First-principles data

Hf (P63/mmc), Ti on Hf's site / PBEsol on r²SCAN geometries (remark: not checked against measurements) / E_sol(Ti) vs. bulk Ti 0.15 eV
surface step AlH2(N(CH3)2)* → AlH(N(CH3)2)* + H* on the Al-terminated Ni2Al3(10-11) surface / RPBE//rev-vdW-DF2 / activation energy from the adsorbed reactant 0.53 eV / apparent activation energy relative to the gas-phase reactant -1.28 eV